Within r²SCAN-D4//ωB97X-D3(BJ), the gas-phase DEA reaction IrH2Cl2 + e⁻ → IrH2Cl⁻ + Cl (remark: not checked against measurements) is found to have a thermochemical reaction threshold ΔE(0 K) of 1.23 eV.
Within HSE06 on r²SCAN geometries, an O atom (bonded to 2 In, 1 Ga and 1 Zn; 3.87 Å from the defect) at interstitial H (charge -1; as a hydroxyl; nearest metals Zn at 2.3 Å, Ga at 2.3 Å, In at 2.5 Å, Ga at 2.8 Å and In at 2.8 Å) in amorphous InGaZnO4 (cooled at 3 K/ps) (remark: such values missed their lab check; a learned potential made the glass; it may ionize in a larger cell; metals trap two of the electrons, and in HSE06 such forms are almost never as stable as charge +1) is found to have a ¹⁷O quadrupolar coupling constant C_Q of -2.61 MHz.
The reaction Si-O + HF → Si-F + H-O of one molecule with one Si-O bond in amorphous Si4O5N2 network (at one 1.59 Å bond picked as typical, with the attacked Si bonded to 4 O, and the leaving O to 2 Si at an angle of 128° to the bond) was studied in rev-vdW-DF2 on r²SCAN+rVV10 geometries (remark: barely checked against measurements; a learned potential made the glass; probably about 0.2 eV too low, to judge by coupled cluster on molecules; the attacked bond doesn't fully break; a higher saddle may lie on the way), where its TS energy (relative to the isolated molecule and bare glass) equals 1.09 eV and its barrier height from the molecule's lowest-energy configuration adjacent to the bond equals 1.42 eV.
Within r²SCAN with spin–orbit coupling, BaAl2Si2 (space group Cmcm) (r2SCAN structure, axes a < c < b) is found to have an areal ballistic conductance for transport normal to the (111) plane of 0.145 ×10¹⁵ S/m².
Within HSE, Cr on Zr's site in HfZrO4 (space group P-1) (an ordered alloy) is found to have a dNN(Cr–O) at q = +2 of 1.62 angstrom, a magnitude of the Cr displacement from its lattice site for defect charge +2 of 0.25 angstrom, a dNN(Cr–O) at q = +1 of 1.62 angstrom, a magnitude of the Cr displacement from its lattice site for defect charge +1 of 0.28 angstrom, a dNN(Cr–O) at q = 0 of 1.80 angstrom and a magnitude of the Cr displacement from its lattice site for defect charge 0 of 0.28 angstrom.
Within transition-state theory on ωB97M-V//r²SCAN+rVV10, the reaction Ru(C5H5)* + H2 → RuH(C5H5)* + H* (with that H on an atom that held the fragment) on hydroxylated monoclinic ZrO2(-111), with 4.5 bridging OH per nm², carrying the product of O-H* + RuCp2 → O-Ru(C5H5)* + CpH (1.33 nm² cell, gas at 10 Pa) (remark: not checked against measurements; a lower path may exist; the precursor's own reaction is doubtful; the product can fall back, so it assumes a further step that takes 1 s) is found to have a log₁₀ of the net reaction rate per surface site (s⁻¹) at 150 °C, side reactions ignored of -8.6, a log₁₀ of the net reaction rate per surface site (s⁻¹) at 250 °C, side reactions ignored of -6.5, a log₁₀ of the net reaction rate per surface site (s⁻¹) at 350 °C, side reactions ignored of -6.4 and a log₁₀ of the net reaction rate per surface site (s⁻¹) at 450 °C, side reactions ignored of -7.0.
Within r²SCAN+rVV10, Hf0.5Zr0.5O2 in the centrosymmetric orthorhombic Pbcn structure with gadolinium substituting for 6.25% of the cations and fluorine for 3.12% of the anions (stress-free, one quasi-random Hf15Zr15Gd2O62F2 cell) is found to have a CN_eff(O) of 2.9, an average bond length lav of O of 2.090 angstrom, a CN_eff(F) of 2.8 and an average bond length lav of F of 2.252 angstrom.
One Kr atom in amorphous HfSiO4 (at one cell's bottleneck, in a ring of 2 Hf, 5 Si and 7 O atoms, centred 2.26 Å from the nearest atom of the undisturbed glass, closest contact Kr to O 2.74 Å, at the transition state) was studied in r²SCAN+rVV10 (remark: a learned potential made the glass), where its maximum guest harmonic frequency in the frozen-host approximation equals 190 cm-1 and its 2nd highest harmonic vibrational wavenumber of the guest in the rigid glass equals 150 cm-1.
A rhenium substitutional on carbon in 4H-SiC (space group P63mc) (on the 2a site with 4 Si neighbours at a mean 1.89 Å, with the pure elements as reservoirs) was studied in HSE (remark: a hybrid suits this metal reservoir poorly; not checked against measurements), where its formation energy with the Fermi level at midgap equals 7.75 eV, its defect charge state q (EF at midgap) equals 1 e, its E_form at the VBM (q = +3) equals 4.82 eV, its E_form at the VBM (q = +2) equals 5.42 eV, its E_form at the VBM (q = +1) equals 6.18 eV and its E_form at the VBM (q = 0) equals 7.95 eV.
The reaction O-H* + HfCpCl3 → O-HfCl3* + CpH (HfCpCl3 = trichloro(cyclopentadienyl)hafnium) at a full inhibitor layer of (dimethylamino)trimethylsilane (bound by SiMe3(NMe2) + H* → SiC3H9* + C2H7N; 2.5 per nm²), less one molecule per cell, on amorphous HfO2 with 6.7×10¹⁴ OH/cm² (1.19 nm² cell, gas at 10 Pa) was studied in transition-state theory on ωB97M-V//r²SCAN+rVV10 (remark: not checked against measurements; one patch of a glass that a learned potential made; with estimated vibrations), where its log k (base 10, k in s⁻¹) for the surface reaction from the adsorbed state at 250 °C equals -1.5.
Within HSE06-D3(BJ)//r²SCAN+rVV10, bis(cyclopentadienyl)ruthenium adsorbed on a full inhibitor layer of bis(dimethylamino)dimethylsilane (bound by SiMe2(NMe2)2 + H* → SiC4H12N* + C2H7N; 2.1 per nm²) on amorphous SiO2 with 4.1 OH per nm² (1.45 nm² cell) (remark: not checked against measurements; one patch of a glass that a learned potential made; the slab has a lower form) is found to have a molecular adsorption energy (negative if bound) of -0.77 eV.
interstitial H in non-crystalline Ga2O3 (180-atom sample no. 7, Fermi level at the conduction band minimum, against ½H2) was studied in HSE06 (relaxed in HSE06) (remark: a learned potential made the glass; the activation energy is too high, to judge by measurements), where its formation plus migration energy for long-range diffusion, from the lowest-energy site, charge state +1 equals 1.07 eV.
Within DD-PBE0 on r²SCAN geometries, Rb interstitial in hydrogenated amorphous silicon nitride (a-SiN:H, 20 at.% H) (Fermi level at mid-gap) (remark: not checked against measurements; the glass is a bond-switching model; the guest binds to a flaw of the glass in some cells) is found to have a preferred charge state of 1 e.
An O atom (bonded to 3 In; 3.58 Å from the defect) at an O vacancy (charge +2; the missing O was bonded to 4 In; nearest metals In at 2.1 Å, In at 2.2 Å, In at 2.4 Å, In at 2.8 Å and In at 3.6 Å) in amorphous In-Zn oxide (In:Zn = 5:1) was studied in HSE06 on r²SCAN geometries (remark: such values missed their lab check; a learned potential made the glass), where its ¹⁷O quadrupolar coupling constant C_Q equals 3.68 MHz.
YIrSi3 (space group I4mm) (r2SCAN structure) was studied in GGA-PBEsol, where its average Fermi velocity equals 6.57 ×10⁵ m/s.
An In atom (neighbours O at 2.17, 2.20, 2.24, 2.26, 2.27 and 2.33 Å; nearest metal Ga at 2.94 Å; 1.98 Å from the defect) at an O vacancy (charge +2; the missing O was bonded to 4 In; nearest metals In at 2.0 Å, In at 2.2 Å, In at 2.3 Å, In at 3.0 Å and Ga at 3.2 Å) in a-InGaO (In:Ga = 3:1) was studied in r²SCAN ΔSCF (remark: not checked against measurements; a learned potential made the glass; without the cell's charged background, about 0.2 eV higher per unit of positive charge), where its In 3d core-level binding energy shift relative to the In average in the defect-free film equals 0.74 eV.
the gas-phase dissociative electron attachment e⁻ + TaF4(OSiMe3) → TaF4 + OSiMe3⁻ was studied in PBE0-D3(BJ)//ωB97X-D3(BJ) (remark: not checked against measurements), where its thermochemical reaction threshold ΔE(0 K) equals 2.60 eV.
Within HSE, interstitial Au in 2H-WS2 (space group P63/mmc) is found to have a dNN(Au–S) at q = +1 of 2.19 angstrom, a dNN(Au–S) at q = 0 of 2.54 angstrom and a dNN(Au–S) at q = -1 of 2.53 angstrom.
Within r²SCAN-D4//ωB97X-D3(BJ), gaseous GeClBr3 (name: tribromochlorogermane) (remark: not checked against measurements) is found to have an adiabatic ionization energy of 10.19 eV, a VEA of 1.30 eV, an adiabatic electron affinity of 2.38 eV and a vertical detachment energy of the anion of 3.46 eV.
Within HSE06 ΔSCF on r²SCAN geometries, a sulfur–bismuth defect pair (S_Si–Bi_Si) in diamond cubic Si (space group Fd-3m) (charge +1, atom: Si with 1 S at 2.30 Å and 3 Si at 2.34 to 2.37 Å, 2.3 Å from the defect) (remark: such values missed their lab check; one k-point can split like atoms by about 0.3 eV; the frozen core may make Si's shifts 10 to 20% too large) is found to have a ΔBE(Si 2p) vs. defect-free bulk of 1.22 eV.
an isolated pair of neutral Tl atoms (lowest electronic state found, classical scattering by the repulsive part of the potential, by centre-of-mass energy) was studied in scalar-relativistic CCSD(T) (remark: not checked against measurements), where its σm at 100 eV equals 6.33 Å² and its σm at 300 eV equals 4.24 Å².
the reaction SiFI2* → SiI2* + F* on Ni/Si-terminated NiSi(111) was studied in rev-vdW-DF2 (remark: this method missed its lab check; no saddle was found on the path), where its proposed-path barrier height above the adsorbed initial state equals 0.51 eV.
Within optB88-vdW//rev-vdW-DF2, an adlayer of NO on Mo(321) (1.11 nm² cell) is found to have a ΔE_ads per adsorbate (mean, 5.4 nm^-2, negative = exothermic) of -3.67 eV, a ΔE_ads per adsorbate (mean, 9.0 nm^-2, negative = exothermic) of -3.47 eV, a ΔE_ads per adsorbate (mean, 10.8 nm^-2, negative = exothermic) of -3.45 eV and a ΔE_ads per adsorbate (mean, 16.2 nm^-2, negative = exothermic) of -2.65 eV.
Within harmonic transition-state theory on optB88-vdW//rev-vdW-DF2, the reaction CHNCH* → HCN* + CH* on Si-terminated tetragonal MoSi2(112) (remark: the same calculation in rev-vdW-DF2 missed its lab check on barriers; the surface itself rearranges) is found to have a log10 of the forward rate coefficient in s⁻¹ at 200 °C of 1.2, a log10 of the forward rate coefficient in s⁻¹ at 300 °C of 3.3, a log10 of the forward rate coefficient in s⁻¹ at 400 °C of 4.7 and a log10 kb (s⁻¹ per site, unit coverages) at 300 °C of -5.2.